r2SCAN+rVV10 gives Ba2Ta2S7 (C2/m, No. 12) a field gradient Vzz (Ba) of -9.16 ×10²¹ V/m², a field gradient's asymmetry (Ba) of 0.21, a quadrupole coupling size (Ba) of 52.3 MHz, a highest NQR line (Ba) of 26.3 MHz, a field gradient Vzz (Ta) of 12.4 ×10²¹ V/m² and a field gradient's asymmetry (Ta) of 0.46.
DFT-r2SCAN predicts that Y2Sc (I4/mmm, No. 139) has a field gradient Vzz (Y) of 1.45 ×10²¹ V/m², a field gradient's asymmetry (Y) of 0.00, a field gradient Vzz (Sc) of 0.42 ×10²¹ V/m², a field gradient's asymmetry (Sc) of 0.00, a quadrupole coupling size (Sc) of 2.21 MHz and a highest NQR line (Sc) of 0.474 MHz.
DFT-r2SCAN gives Y5Ru2O12 (C2/m, No. 12) a field gradient Vzz (Ru) of -18.2 ×10²¹ V/m², a field gradient's asymmetry (Ru) of 0.68, a quadrupole coupling size (Ru) of 203 MHz and a highest NQR line (Ru) of 56.5 MHz.
r2SCAN+rVV10 gives C4H12N12Na2O6 (C2/m) a field gradient Vzz (Na) of 0.27 ×10²¹ V/m², a field gradient's asymmetry (Na) of 0.87, a quadrupole coupling size (Na) of 0.674 MHz and a highest NQR line (Na) of 0.377 MHz.
DFT-r2SCAN gives Fr2AgGa3F12 (R-3m, No. 166) a field gradient Vzz (Fr) of -5.29 ×10²¹ V/m², a field gradient's asymmetry (Fr) of 0.00, a field gradient Vzz (Ag) of 2.66 ×10²¹ V/m², a field gradient's asymmetry (Ag) of 0.00, a field gradient Vzz (Ga) of -8.30 ×10²¹ V/m² and a field gradient's asymmetry (Ga) of 0.06.
DFT-r2SCAN predicts that Y4PdSi3 (Pmm2, No. 25) has a field gradient Vzz (Pd) of 11.5 ×10²¹ V/m², a field gradient's asymmetry (Pd) of 0.66, a quadrupole coupling size (Pd) of 183 MHz and a highest NQR line (Pd) of 51.2 MHz.
DFT-r2SCAN gives Hf3Zr6O (Cmc21, No. 36) a field gradient Vzz (O) of -0.24 ×10²¹ V/m², a field gradient's asymmetry (O) of 0.17, a quadrupole coupling size (O) of 0.148 MHz and a highest NQR line (O) of 0.044 MHz.
DFT-r2SCAN gives WCr5 (Cmmm, No. 65) a field gradient Vzz (W) of -10.6 ×10²¹ V/m² and a field gradient's asymmetry (W) of 0.18.
DFT-r2SCAN gives i-MAX Y2Mo4Al3C3 (C2/c, No. 15) a field gradient Vzz (Y) of -2.70 ×10²¹ V/m² and a field gradient's asymmetry (Y) of 0.81.
DFT-r2SCAN gives BaMg2AgAu (I4mm, No. 107) a field gradient Vzz (Ba) of 1.56 ×10²¹ V/m², a field gradient's asymmetry (Ba) of 0.00, a quadrupole coupling size (Ba) of 8.93 MHz, a highest NQR line (Ba) of 4.46 MHz, a field gradient Vzz (Mg) of 0.34 ×10²¹ V/m² and a field gradient's asymmetry (Mg) of 0.63.
r2SCAN+U gives Fe4OF6 (P-1, No. 2) a field gradient Vzz (O) of -0.52 ×10²¹ V/m², a field gradient's asymmetry (O) of 0.16, a quadrupole coupling size (O) of 0.319 MHz and a highest NQR line (O) of 0.095 MHz.
DFT-r2SCAN predicts that MgMnRu2C (P4/mmm) has a field gradient Vzz (C) of 0.22 ×10²¹ V/m² and a field gradient's asymmetry (C) of 0.85.
DFT-r2SCAN gives Sr3Ag4In2 (C2/m) a field gradient Vzz (In) of 10.6 ×10²¹ V/m², a field gradient's asymmetry (In) of 0.57, a quadrupole coupling size (In) of 198 MHz and a highest NQR line (In) of 32.1 MHz.
DFT-r2SCAN predicts that Zr6CuO (P-1) has a field gradient Vzz (Cu) of 3.49 ×10²¹ V/m², a field gradient's asymmetry (Cu) of 0.33, a quadrupole coupling size (Cu) of 18.5 MHz, a highest NQR line (Cu) of 9.44 MHz, a field gradient Vzz (O) of 1.54 ×10²¹ V/m² and a field gradient's asymmetry (O) of 0.59.
r2SCAN+rVV10 gives La2MnSnSe5 (Cmc21, No. 36) a field gradient Vzz (Mn) of 1.73 ×10²¹ V/m², a field gradient's asymmetry (Mn) of 0.80, a quadrupole coupling size (Mn) of 13.8 MHz, a highest NQR line (Mn) of 3.76 MHz, a field gradient Vzz (Sn) of -9.33 ×10²¹ V/m² and a field gradient's asymmetry (Sn) of 0.02.
r2SCAN+rVV10 gives CsAu2SbSe4 (I222, No. 23) a field gradient Vzz (Cs) of 4.07 ×10²¹ V/m², a field gradient's asymmetry (Cs) of 0.30, a quadrupole coupling size (Cs) of 0.337 MHz, a highest NQR line (Cs) of 0.072 MHz, a field gradient Vzz (Sb) of 2.29 ×10²¹ V/m² and a field gradient's asymmetry (Sb) of 0.31.
DFT-r2SCAN predicts that Bi12SbO20 (I23) has a field gradient Vzz (Bi) of -58.0 ×10²¹ V/m², a field gradient's asymmetry (Bi) of 0.28, a quadrupole coupling size (Bi) of 592 MHz, a highest NQR line (Bi) of 98.0 MHz and a field gradient Vzz (Sb) of 0.00 ×10²¹ V/m².
r2SCAN+rVV10 gives Pd2IrTe6 (P-31m) a field gradient Vzz (Pd) of 2.22 ×10²¹ V/m², a field gradient's asymmetry (Pd) of 0.00, a quadrupole coupling size (Pd) of 35.5 MHz, a highest NQR line (Pd) of 10.6 MHz, a field gradient Vzz (Te) of 12.4 ×10²¹ V/m² and a field gradient's asymmetry (Te) of 0.94.
r2SCAN+rVV10 gives C10H15As5Cu2FeI2 (P-1, No. 2) a field gradient Vzz (Fe) of 4.08 ×10²¹ V/m² and a field gradient's asymmetry (Fe) of 0.04.
r2SCAN+rVV10 gives Rb3K2CuAs2 (R-3m) a field gradient Vzz (K) of 0.90 ×10²¹ V/m², a field gradient's asymmetry (K) of 0.00, a quadrupole coupling size (K) of 1.32 MHz, a highest NQR line (K) of 0.659 MHz, a field gradient Vzz (Cu) of -9.82 ×10²¹ V/m² and a field gradient's asymmetry (Cu) of 0.00.
r2SCAN+rVV10 predicts that Co2Te2BrCl (Pmm2, No. 25) has a field gradient Vzz (Br) of -20.8 ×10²¹ V/m², a field gradient's asymmetry (Br) of 0.07, a quadrupole coupling size (Br) of 155 MHz, a highest NQR line (Br) of 77.8 MHz, a field gradient Vzz (Cl) of -9.89 ×10²¹ V/m² and a field gradient's asymmetry (Cl) of 0.53.
DFT-r2SCAN predicts that FeRuRh4 (Pmmm) has a field gradient Vzz (Fe) of 1.51 ×10²¹ V/m², a field gradient's asymmetry (Fe) of 0.28, a field gradient Vzz (Ru) of 2.28 ×10²¹ V/m², a field gradient's asymmetry (Ru) of 0.98, a quadrupole coupling size (Ru) of 25.4 MHz and a highest NQR line (Ru) of 6.74 MHz.
DFT-r2SCAN predicts that SbOF3 (P212121, No. 19) has a field gradient Vzz (Sb) of -16.1 ×10²¹ V/m², a field gradient's asymmetry (Sb) of 0.39, a quadrupole coupling size (Sb) of 211 MHz, a highest NQR line (Sb) of 61.5 MHz, a field gradient Vzz (O) of 15.1 ×10²¹ V/m² and a field gradient's asymmetry (O) of 0.48.
r2SCAN+rVV10 gives HgH2SCl2 (Cmc21, No. 36) a field gradient Vzz (H) of 1.70 ×10²¹ V/m², a field gradient's asymmetry (H) of 0.05, a quadrupole coupling size (H) of 0.117 MHz, a highest NQR line (H) of 0.089 MHz, a field gradient Vzz (S) of -10.2 ×10²¹ V/m² and a field gradient's asymmetry (S) of 0.87.
DFT-r2SCAN predicts that Fe2Pd3Au3 (Pmmm, No. 47) has a field gradient Vzz (Fe) of 9.85 ×10²¹ V/m² and a field gradient's asymmetry (Fe) of 0.18.
DFT-r2SCAN predicts that Ag2AuAlF6 (C2/m, No. 12) has a field gradient Vzz (Ag) of -6.98 ×10²¹ V/m², a field gradient's asymmetry (Ag) of 0.67, a field gradient Vzz (Al) of 2.24 ×10²¹ V/m², a field gradient's asymmetry (Al) of 0.03, a quadrupole coupling size (Al) of 7.96 MHz and a highest NQR line (Al) of 2.39 MHz.
r2SCAN+U predicts that tavorite-type lithium nickel fluorosulfate has a field gradient Vzz (Li) of -0.135 ×10²¹ V/m², a field gradient's asymmetry (Li) of 0.75, a quadrupole coupling size (Li) of 0.131 MHz, a highest NQR line (Li) of 0.071 MHz, a field gradient Vzz (S) of -0.97 ×10²¹ V/m² and a field gradient's asymmetry (S) of 0.40.
r2SCAN+rVV10 predicts that BaSn4Bi2 (C2/m, No. 12) has a field gradient Vzz (Ba) of 3.73 ×10²¹ V/m², a field gradient's asymmetry (Ba) of 0.43, a quadrupole coupling size (Ba) of 21.3 MHz, a highest NQR line (Ba) of 11.0 MHz, a field gradient Vzz (Bi) of -52.2 ×10²¹ V/m² and a field gradient's asymmetry (Bi) of 0.97.
r2SCAN+rVV10 gives Tc3Se4F (P-1, No. 2) a field gradient Vzz (F) of 13.3 ×10²¹ V/m² and a field gradient's asymmetry (F) of 0.02.
DFT-r2SCAN predicts that CaIrIn3 (Pnma, No. 62) has a field gradient Vzz (Ca) of 2.24 ×10²¹ V/m², a field gradient's asymmetry (Ca) of 0.63, a quadrupole coupling size (Ca) of 2.21 MHz and a highest NQR line (Ca) of 0.454 MHz.
DFT-r2SCAN gives Zr3TiAu4 (P4mm, No. 99) a field gradient Vzz (Ti) of 2.16 ×10²¹ V/m², a field gradient's asymmetry (Ti) of 0.00, a quadrupole coupling size (Ti) of 12.9 MHz and a highest NQR line (Ti) of 2.76 MHz.
DFT-r2SCAN predicts that Sc2Co2Ga3 (C2/m, No. 12) has a field gradient Vzz (Sc) of -2.83 ×10²¹ V/m², a field gradient's asymmetry (Sc) of 0.27, a quadrupole coupling size (Sc) of 15.0 MHz, a highest NQR line (Sc) of 3.20 MHz, a field gradient Vzz (Co) of 2.92 ×10²¹ V/m² and a field gradient's asymmetry (Co) of 0.90.